{"compound": "Ag-Zn-In compound AgZnIn4", "space_group": "I422", "system": "(321) slab", "method": "DFT-r2SCAN", "surface energy [J/m²]": 0.54}
{"compound": "ZrCuPS", "space_group": "P3m1", "system": "(0001) surface", "method": "DFT-r2SCAN", "remark": "may be polar", "surface energy [J/m²]": 0.56}
{"compound": "terbium gallium fluoride (TbGaF4)", "space_group": "Cm", "method": "DFT-r2SCAN", "electronic permittivity by r2SCAN": 2.83}
{"compound": "half-Heusler HfCoBi", "space_group": "F-43m", "method": "r2SCAN+rVV10", "volume [Å³ per atom]": 19.2}
{"compound": "CaPbSnTe3", "space_group": "I4mm", "method": "r2SCAN+rVV10", "formation energy [eV per atom]": -0.89}
{"compound": "tenorite (cupric oxide)", "method": "DFT-HSE06", "largest atomic moment [μB]": 0.70, "magnetisation [T]": 0.00, "lead of parallel spins over the best other order [meV per magnetic atom]": -16, "observed": "ordered moment = 0.65 μB (for Cu)"}
{"compound": "magnesium iridium selenide (MgIr2Se4)", "space_group": "Fd-3m", "method": "DFT-r2SCAN", "volume [Å³ per atom]": 21.6}
{"compound": "PtSiS", "space_group": "R3m", "method": "r2SCAN+D4", "magnetic moment [μB per atom]": 0.00}
{"compound": "CuPdO2", "space_group": "I4122", "system": "temperature: 300", "method": "r2SCAN+U", "share of the heat-carrying phonons' scattering that is by four-phonon collisions at 300 K by the Boltzmann equation in r2SCAN+U [%]": 10.7, "free path beyond which half of the heat is carried at 300 K by the Boltzmann equation in r2SCAN+U [nm]": 188.1, "rise in the lattice thermal conductivity in r2SCAN+U at 300 K with one isotope of each element [%]": 6.5}
{"compound": "In3SeS3", "space_group": "R-3m", "method": "r2SCAN+rVV10", "bulk modulus [GPa]": 68}
{"compound": "RhBO3", "space_group": "P63/m", "method": "DFT-HSE06", "computed band gap [eV]": 2.93}
{"compound": "Ba4AgHgGeAs", "space_group": "P4/mmm", "method": "r2SCAN+rVV10", "magnetic moment [μB per atom]": 0.00}
{"compound": "LaSbSiO6", "space_group": "P312", "method": "DFT-HSE06", "computed band gap [eV]": 5.91}
{"compound": "Zn-Bi compound ZnBi2", "space_group": "P41212", "method": "DFT-HSE06", "remark": "without spin-orbit coupling", "computed band gap [eV]": 0.53}
{"compound": "half-Heusler TiNiPb (100)", "system": "spin polarisation off", "method": "DFT-r2SCAN", "remark": "may be polar", "surface energy [J/m²]": 1.85}
{"compound": "AgAuGaAlTe4", "space_group": "I-4", "method": "DFT-r2SCAN", "computed band gap [eV]": 0.18}